compound & space group & system & functional & remark & electron affinity [eV] \\
\hline
In2TeSe & P3m1 & sheet, 3 layers & rev-vdW-DF2 & doubtful & 5.09 \\
(11$\bar{2}$0)-oriented Ge$_{2}$SiC surface & P3m1 & thickness t = 7.0 Å & DFT-LDA & - & 4.30 \\